{"compound": "Mn2Co3Al", "space_group": "P-3m1", "system": "(10-12) surface", "method": "r²SCAN", "E_surf [J m-2]": 2.3}
{"compound": "Ta3Nb2B6 (131)", "space_group": "Cmmm, #65", "method": "r²SCAN", "E_surf [J m-2]": 2.9}